{"compound": "Mo3WTa3", "space_group": "R3m", "system": "under biaxial strain of -1.5% in the (0001) plane", "method": "EAM (force field)", "total energy per atom referenced to zero strain [meV atom⁻¹]": 9.466, "average of the two in-plane principal stresses (tension taken as positive) [GPa]": -6.138}
{"compound": "Li3Cu4NbO8", "space_group": "C2/m", "system": "+1.2% uniaxial strain along [001]", "method": "MACE-MPA-0 (machine-learned potential)", "total energy per atom referenced to zero strain [meV atom⁻¹]": 0.645, "tension-positive uniaxial stress [GPa]": 1.682}
{"compound": "Hg3CdBr8", "space_group": "P-42m", "system": "under biaxial strain of +2% in the (001) plane, other dimensions fixed", "method": "PET-OMAD-S+D3(BJ) (machine-learned potential)", "total energy per atom referenced to zero strain [meV atom⁻¹]": 3.370, "average of the two in-plane principal stresses (tension taken as positive) [GPa]": 0.848}
{"compound": "alpha-trisilicon tetranitride", "system": "under biaxial strain of -0.75% in the (0001) plane", "method": "MACE-MPA-0 (machine-learned potential)", "total energy per atom referenced to zero strain [meV atom⁻¹]": 1.770, "average of the two in-plane principal stresses (tension taken as positive) [GPa]": -3.564}
{"compound": "Al6Ni5Co", "space_group": "P2/m", "system": "under biaxial strain of -2.4% in the (001) plane, other dimensions fixed", "method": "EAM (force field)", "total energy per atom referenced to zero strain [meV atom⁻¹]": 16.46, "average of the two in-plane principal stresses (tension taken as positive) [GPa]": -10.02}
{"compound": "SnSi2Ge3", "space_group": "Imm2", "system": "+1% strain applied along the [001] axis", "method": "DFT (r2SCAN)", "total energy per atom referenced to zero strain [meV atom⁻¹]": 0.683, "tension-positive uniaxial stress [GPa]": 1.023}
{"compound": "PtRu3", "space_group": "Imm2", "system": "under biaxial strain of +0.75% in the (001) plane", "method": "PET-OMAD-S (machine-learned potential)", "total energy per atom referenced to zero strain [meV atom⁻¹]": 2.840, "average of the two in-plane principal stresses (tension taken as positive) [GPa]": 4.403}
{"compound": "TiAl2", "space_group": "Cmmm", "system": "+2.4% uniaxial strain along [100], other dimensions held", "method": "PET-OMat-S (machine-learned potential)", "total energy per atom referenced to zero strain [meV atom⁻¹]": 5.086, "tension-positive uniaxial stress [GPa]": 4.125}
{"compound": "In2AuPtGe2", "space_group": "R-3m", "system": "-0.8% strain applied along the [11-20] axis", "method": "SevenNet-l3i5 (machine-learned potential)", "total energy per atom referenced to zero strain [meV atom⁻¹]": 0.150, "tension-positive uniaxial stress [GPa]": -0.268}
{"compound": "Cd3Au", "space_group": "Pm-3m", "system": "under biaxial strain of +0.8% in the (001) plane", "method": "MACE-MPA-0 (machine-learned potential)", "total energy per atom referenced to zero strain [meV atom⁻¹]": 0.525, "average of the two in-plane principal stresses (tension taken as positive) [GPa]": 0.504}
{"compound": "Ba2ZrTiO6", "space_group": "P4/mmm", "system": "+3.6% shear strain between [100] and [001]", "method": "PET-OMat-S (machine-learned potential)", "total energy per atom referenced to zero strain [meV atom⁻¹]": 5.596, "shear stress σ_s [GPa]": 3.521}
{"compound": "Cr3Si-type RhNb3", "system": "under biaxial strain of -1.6% in the (001) plane", "method": "PET-OMAD-S (machine-learned potential)", "total energy per atom referenced to zero strain [meV atom⁻¹]": 9.742, "average of the two in-plane principal stresses (tension taken as positive) [GPa]": -6.038}